DFT results

otherwise clean Si(001)-2×1, strained by +3.0% in its plane, reaction SiH2* → SiH* + H* (decomposition of an adsorbed fragment; the group's H moves to a surface Si atom that is bonded to its site) bridging neighbouring atoms of two dimers in one row (Si and Si), 2.51 nm² cell / r2SCAN+rVV10 (remark: a bare dimer is flat rather than buckled in some state; on this stretched face a flat dimer may be lower; the reference surface isn't in its lowest form) / ZPE correction to the activation barrier, measured from the start of the path: -0.10 eV
α-cristobalite SiO2(101) with 4.9 single silanols per nm², reaction O-SiH3* + NH2 → O-SiH2* + NH3 (hydrogen abstraction by a radical; following O-H* + SiH3(NiPr2) → O-SiH3* + HNiPr2; the grafted Si is bonded to one O of the surface), 1.63 nm² cell / r2SCAN+rVV10 / zero-point energy correction to the activation barrier from the adsorbed state: -0.01 eV / zero-point vibrational energy (ZPVE) correction to the transition state energy with respect to the isolated reactants: 0.07 eV / ZPE correction to the reaction energy from separated reactants to separated products: 0.14 eV
otherwise H-terminated Si(110), reaction Ge2H5* → GeH* + GeH4(g) (elimination from an adsorbed fragment; the group's GeH3 leaves with one of its own H atoms) at two bonded surface atoms (Ge-Ge2H5 and Ge-H), 1.25 nm² simulation cell / r2SCAN+rVV10 (remark: the saddle covers only part of the step) / ΔE_ZPE of activation: -0.06 eV